Calculated properties

LaNiSb [P63/mmc], (11-20) surface, 8.7 Å film by r2SCAN+rVV10 -> ionization potential 3.9 eV
MgMnP [P4/nmm], lead on the magnesium site, sublattice concentration 1/8 by HSEsol -> density of states within about 0.4 eV of the Fermi energy 0.194 states/eV per atom, spin polarisation in the vicinity of the Fermi level -82.40 %, net spin magnetic moment per cell 32 μB, highest spin moment of any atom 3.959 μB
Y4CNS2 [P-3m1], neutral sulfur on the nitrogen site, 32 atoms per supercell, pure elements as reference by PET-OMAD-S (machine-learned potential) -> formation energy E_f -0.1 eV
La3MnGaSe7 [P63], neutral gallium on the lanthanum site, periodic cell with 24 atoms by r2SCAN meta-GGA (remark: not the ground state) -> net spin magnetic moment per cell 8 μB, highest spin moment of any atom 4.010 μB